O interstitial at SiO₂/4H-SiC interfaces on the two polar faces, 0.4 Å into the amorphous SiO2 from interface 2, the C face, (000-1), of 4H-SiC against SiO2, bonded to 1 C + 1 Si at charge +1, bonded to 3 Si at charge -2 | HISS (remark: one site in one model; the same calculation in HSE06 missed its lab check) | effective correlation energy U (charge 0) 5.16 eV | effective correlation energy U (charge -1) -0.89 eV